Relaxed structures from a DFT study of the aqueous equilibrium [Ce(H2PO4)2(H2O)6]⁺ ⇌ [Ce(HPO4)(H2PO4)(H2O)4] + 2 H2O + H⁺; ligand, in any protonation state: phosphate

They can include metastable forms and fragments. Learned potentials proposed many of the starting structures.

A dissolved species (1 Ce, 16 H, 14 O and 2 P atoms, charge +1, doublet), relaxed in B3LYP-D4 in a continuum of water:
33
pbc="F F F"
Ce -0.257 -0.338 -0.917
O -0.668 -0.725 1.432
P -1.474 -0.036 2.516
O -2.762 0.576 2.041
O -0.558 0.999 3.287
O -1.761 -1.061 3.721
O 1.956 0.133 0.009
P 2.411 0.818 1.268
O 2.707 -0.243 2.427
O 3.821 1.473 0.897
O 1.482 1.834 1.875
O 0.63 1.318 -2.738
O -0.475 2.128 -0.082
O -0.982 -2.804 -0.687
O -2.785 0.141 -0.617
O -1.444 -0.929 -3.167
O 1.451 -1.71 -2.324
H 0.241 1.321 2.761
H -2.519 -1.646 3.555
H 3.251 -1.002 2.154
H 4.235 1.979 1.617
H 1.37 0.98 -3.266
H 0.948 2.151 -2.355
H -1.337 2.286 0.333
H 0.183 2.204 0.648
H -0.908 -3.154 0.215
H -0.536 -3.452 -1.255
H -2.898 0.366 0.346
H -3.118 0.904 -1.113
H -2.406 -1.034 -3.092
H -1.316 -0.262 -3.86
H 1.186 -1.911 -3.236
H 2.331 -1.308 -2.395

A dissolved species (1 Ce, 18 H, 15 O and 2 P atoms, charge +1, doublet), relaxed in B3LYP-D4 in a continuum of water:
36
pbc="F F F"
Ce 0.182 -0.322 -0.411
O -1.212 0.806 1.339
P -2.499 0.323 1.944
O -2.656 -1.156 2.14
O -2.682 1.118 3.318
O -3.645 0.88 0.955
O 1.819 0.682 1.13
P 2.851 1.771 1.017
O 4.105 1.035 0.309
O 3.377 2.208 2.463
O 2.483 3.021 0.288
O -0.024 -0.769 -2.994
O 0.133 -1.822 1.766
O 0.878 -2.811 -0.926
O 0.647 2 -1.479
O -1.98 0.885 -1.456
O 2.569 -0.526 -1.523
O -1.899 -2.007 -0.439
H -0.649 -1.47 -3.237
H 2.602 -0.219 -2.442
H 0.296 -2.754 1.553
H 0.068 -3.316 -1.104
H -0.197 2.478 -1.478
H -2.555 -1.717 -1.092
H -2.349 0.448 -2.238
H 4.834 1.627 0.057
H -4.524 0.48 1.074
H -0.792 -1.786 2.088
H -2.71 0.921 -0.808
H 1.414 -2.888 -1.731
H 3.261 -0.023 -1.05
H 1.265 2.52 -0.907
H 3.625 1.468 3.044
H -0.314 0.011 -3.493
H -2.332 -1.874 0.434
H -3.391 0.78 3.891

A dissolved species (1 Ce, 16 H, 14 O and 2 P atoms, charge +1, doublet), relaxed in B3LYP-D4 in a continuum of water:
33
pbc="F F F"
Ce -0.178 0.563 -0.688
O -2.464 -3.609 0.7
P -1.267 -2.562 0.859
O -1.338 -1.505 -0.223
O -1.572 -1.865 2.258
O -0.015 -3.387 0.918
O 2.17 -2.348 1.794
P 2.493 -0.913 1.235
O 2.219 0.183 2.235
O 1.779 -0.702 -0.089
O 4.072 -1.065 1.003
O 0.283 2.423 -2.438
O 0.486 -0.688 -2.85
O -1.757 2.464 0.117
O 1.5 2.279 0.379
O -2.281 0.591 -2.234
O -0.458 0.523 2.017
H -3.346 -3.207 0.627
H -1.206 -0.933 2.289
H 1.302 -2.761 1.443
H 4.527 -0.22 0.851
H 0.239 3.333 -2.104
H -0.258 2.418 -3.243
H 1.049 -1.463 -2.688
H -0.263 -1.021 -3.369
H -2.174 2.974 -0.595
H -1.347 3.124 0.698
H 1.888 1.781 1.131
H 1.09 3.065 0.771
H -2.631 -0.292 -2.433
H -2.208 1.037 -3.092
H 0.494 0.469 2.298
H -0.829 1.319 2.425

A dissolved species (1 Ce, 14 H, 13 O and 2 P atoms, charge +1, doublet), relaxed in B3LYP-D4 in a continuum of water:
30
pbc="F F F"
Ce -0.007 0.499 -0.949
O -2.551 -3.632 -0.034
P -1.419 -2.589 0.392
O -1.199 -1.569 -0.709
O -2.061 -1.841 1.642
O -0.233 -3.416 0.792
O 1.789 -2.364 1.991
P 2.204 -0.932 1.486
O 1.713 0.178 2.382
O 1.776 -0.755 0.036
O 3.796 -1.065 1.588
O 1.394 1.767 -2.678
O -1.137 0.202 -3.24
O -1.821 2.289 -0.732
O 1.377 2.232 0.415
O -0.87 0.526 1.609
H -3.371 -3.226 -0.364
H -1.697 -0.913 1.738
H 0.986 -2.775 1.512
H 4.264 -0.214 1.54
H 1.879 2.55 -2.371
H 1 2.016 -3.529
H -2.011 -0.219 -3.245
H -1.207 0.962 -3.839
H -1.937 2.917 -1.463
H -1.839 2.824 0.078
H 1.608 1.739 1.233
H 0.882 3.011 0.712
H -0.006 0.459 2.093
H -1.303 1.338 1.917

A dissolved species (1 Ce, 18 H, 15 O and 2 P atoms, charge +1, doublet), relaxed in B3LYP-D4 in a continuum of water:
36
pbc="F F F"
Ce 0.097 -0.258 -0.026
O -1.25 0.363 -2.306
P -0.774 1.502 -3.374
O 0.712 1.317 -3.447
O -1.014 2.88 -2.553
O -1.628 1.465 -4.588
O -0.478 -1.283 2.1
P 0.308 -1.587 3.362
O 1.574 -2.36 3.133
O -0.622 -2.303 4.449
O 0.56 -0.217 4.137
O -0.946 2.158 0.223
O 1.305 -1.113 -2.23
O -2.497 -0.408 0.38
O 1.118 1.314 1.99
O 1.766 1.52 -0.938
O -0.604 -2.641 -0.722
O 2.235 -1.506 0.639
H -1.544 -2.869 -0.658
H 2.132 -1.871 1.558
H 1.225 -0.345 -2.841
H -2.556 -0.965 1.174
H -1.871 2.055 0.497
H 2.054 1.544 1.88
H 1.507 1.607 -1.888
H -1.875 3.294 -2.733
H -0.69 -3.266 4.337
H -0.988 2.542 -0.678
H -3.042 -0.852 -0.289
H 2.257 -1.244 -2.098
H -0.355 -2.801 -1.647
H 0.622 2.128 1.795
H 1.65 2.401 -0.55
H 0.783 0.499 3.484
H -2.214 0.268 -2.224
H 3.043 -0.97 0.652

A dissolved species (1 Ce, 14 H, 13 O and 2 P atoms, charge +1, doublet), relaxed in B3LYP-D4 in a continuum of water:
30
pbc="F F F"
Ce -0.045 0.821 -0.855
O -2.958 -3.055 -0.104
P -1.67 -2.202 0.294
O -1.468 -1.063 -0.691
O -2.06 -1.57 1.701
O -0.547 -3.187 0.421
O 1.64 -2.519 1.621
P 2.203 -1.105 1.217
O 1.962 -0.051 2.269
O 1.663 -0.715 -0.148
O 3.765 -1.45 1.13
O -0.996 1.958 -2.982
O 1.002 -0.247 -2.949
O -1.668 2.715 -0.158
O 1.67 2.245 0.469
O -0.602 0.645 1.793
H -3.762 -2.531 -0.259
H -1.574 -0.709 1.862
H 0.775 -2.783 1.147
H 4.339 -0.666 1.139
H -0.493 1.843 -3.805
H -1.197 2.907 -2.936
H 1.437 -1.094 -2.762
H 0.44 -0.407 -3.725
H -2.203 2.564 0.638
H -2.292 3.04 -0.826
H 1.929 1.673 1.223
H 1.319 3.058 0.867
H 0.299 0.439 2.161
H -0.909 1.445 2.247

A dissolved species (1 Ce, 18 H, 15 O and 2 P atoms, charge +1, doublet), relaxed in B3LYP-D4 in a continuum of water:
36
pbc="F F F"
Ce 0.236 0.77 -0.189
O 0.941 -1.305 0.887
P 0.847 -1.814 2.311
O 2.184 -2.59 2.728
O 0.658 -0.732 3.342
O -0.265 -2.933 2.402
O -1.754 -0.587 -0.664
P -2.087 -2.058 -0.579
O -2.24 -2.663 0.784
O -1.012 -2.865 -1.435
O -3.481 -2.345 -1.316
O 1.686 1.444 1.92
O 2.743 0.992 -0.86
O 0.947 -1.144 -2.024
O -1.218 0.823 1.993
O 0.727 3.371 -0.185
O -2 2.15 -0.591
O 0.248 1.649 -2.684
H -1.964 2.739 -1.361
H 1.462 2.297 2.321
H 0.116 3.886 -0.735
H 3.203 1.746 -0.458
H 1.842 -1.486 -1.867
H -2.037 0.324 1.846
H -0.619 1.591 -3.115
H -0.249 -2.291 -1.725
H 2.413 -3.337 2.148
H -0.704 0.296 2.648
H -3.539 -1.981 -2.216
H 0.509 2.58 -2.772
H 0.705 3.803 0.683
H -2.582 1.416 -0.856
H 2.917 1.064 -1.812
H 0.967 -0.76 -2.916
H 1.446 0.767 2.596
H -1.045 -2.816 1.752

A dissolved species (1 Ce, 16 H, 14 O and 2 P atoms, charge +1, doublet), relaxed in B3LYP-D4 in a continuum of water:
33
pbc="F F F"
Ce 0.217 0.902 -0.174
O 1.374 -0.711 1.118
P 1.252 -1.828 2.141
O 1.297 -3.227 1.357
O 2.254 -1.863 3.237
O -0.22 -1.759 2.777
O -1.614 -0.64 -0.581
P -1.77 -2.121 -0.325
O -2.038 -2.57 1.077
O -0.43 -2.843 -0.841
O -2.953 -2.717 -1.216
O 1.555 2.399 1.494
O 2.272 1.967 -1.354
O 1.167 -0.949 -1.89
O -1.047 0.897 2.106
O -1.301 2.993 -0.062
O -0.526 1.524 -2.603
H -1.274 3.523 0.751
H 1.595 3.346 1.282
H 2.539 2.855 -1.069
H 2.108 -1.164 -1.782
H -2.012 0.917 2.017
H -1.455 1.318 -2.793
H 0.169 -2.224 -1.346
H 0.734 -3.235 0.548
H -0.844 0.034 2.524
H -2.928 -2.457 -2.154
H -0.416 2.455 -2.853
H -1.224 3.63 -0.79
H 2.225 2.011 -2.323
H 1.057 -0.721 -2.828
H 1.187 2.356 2.391
H -0.95 -2.097 2.163

A dissolved species (1 Ce, 18 H, 15 O and 2 P atoms, charge +1, doublet), relaxed in B3LYP-D4 in a continuum of water:
36
pbc="F F F"
Ce 0.2 0.783 -0.196
O 0.96 -1.272 0.864
P 0.909 -1.792 2.287
O 2.27 -2.546 2.664
O 0.724 -0.72 3.328
O -0.178 -2.934 2.395
O -1.798 -0.583 -0.623
P -2.12 -2.055 -0.503
O -2.227 -2.637 0.875
O -1.065 -2.87 -1.376
O -3.534 -2.363 -1.192
O 1.691 1.467 1.893
O 2.7 1.031 -0.868
O 0.86 -1.136 -2.058
O -1.219 0.807 2.019
O 0.636 3.376 -0.075
O -2.042 2.176 -0.518
O 0.192 1.713 -2.654
H -2.047 2.755 -1.296
H 1.423 2.319 2.269
H 1.57 3.62 -0.169
H 3.201 1.514 -0.192
H 1.758 -1.468 -1.893
H -2.023 0.281 1.885
H -0.368 1.216 -3.273
H -0.313 -2.297 -1.694
H 2.503 -3.278 2.067
H -0.679 0.295 2.664
H -3.621 -2.015 -2.095
H -0.104 2.633 -2.732
H 0.167 3.913 -0.733
H -2.634 1.439 -0.744
H 2.875 1.495 -1.702
H 0.858 -0.85 -2.985
H 1.464 0.793 2.576
H -0.989 -2.808 1.785

A dissolved species (1 Ce, 18 H, 15 O and 2 P atoms, charge +1, doublet), relaxed in B3LYP-D4 in a continuum of water:
36
pbc="F F F"
Ce 0.387 -0.001 -0.896
O 1.289 1.11 1.169
P 0.713 1.014 2.561
O 1.527 1.91 3.594
O 0.655 -0.38 3.134
O -0.734 1.692 2.571
O -1.534 -0.129 0.735
P -2.261 -1.322 1.34
O -1.622 -1.64 2.758
O -2.35 -2.544 0.482
O -3.773 -0.915 1.684
O -0.382 2.49 -0.856
O -1.91 0.373 -2.142
O 1.243 -1.824 0.798
O 2.228 -1.543 -1.98
O 2.667 1.334 -1.181
O 0.702 0.638 -3.4
O -0.661 -2.267 -1.579
H 2.992 -0.997 -2.227
H 0.068 1.289 -3.739
H 0.241 3.085 -0.41
H 2.718 1.71 -0.285
H -2.106 -0.38 -2.721
H 1.104 -1.469 1.706
H -0.022 -2.995 -1.579
H -1.285 1.23 1.888
H -1.315 -2.481 -0.858
H -3.858 -0.157 2.288
H 2.561 -2.137 -1.288
H 2.624 2.098 -1.777
H -2.556 0.305 -1.419
H 1.576 0.968 -3.664
H 0.714 -2.635 0.754
H -0.585 2.914 -1.705
H 1.694 2.823 3.301
H -0.75 -1.168 2.944

A dissolved species (1 Ce, 16 H, 14 O and 2 P atoms, charge +1, doublet), relaxed in B3LYP-D4 in a continuum of water:
33
pbc="F F F"
Ce 0.789 -0.534 -0.309
O 0.904 1.102 1.465
P -0.035 1.595 2.551
O 0.816 2.328 3.697
O -0.854 2.858 2.061
O -0.93 0.529 3.121
O -0.788 1.157 -1.102
P -2.241 1.48 -0.925
O -2.658 2.314 0.247
O -2.72 2.148 -2.297
O -2.971 0.038 -0.872
O -1.223 -1.248 1.137
O -0.944 -1.853 -1.754
O 2.04 -2.566 -1.386
O 1.545 -2.111 1.634
O 1.583 0.257 -2.645
O 3.352 -0.123 0.003
H 1.462 1.747 4.133
H -1.56 2.649 1.367
H -3.583 2.595 -2.251
H -3.927 0.061 -0.696
H -1.2 -0.651 1.935
H -2.027 -0.998 0.649
H -1.794 -1.381 -1.665
H -0.75 -1.856 -2.705
H 1.604 -2.956 -2.16
H 2.167 -3.304 -0.769
H 2.451 -1.935 1.935
H 0.994 -2.028 2.429
H 0.877 0.531 -3.252
H 2.134 -0.363 -3.149
H 3.574 0.756 0.35
H 3.914 -0.238 -0.779
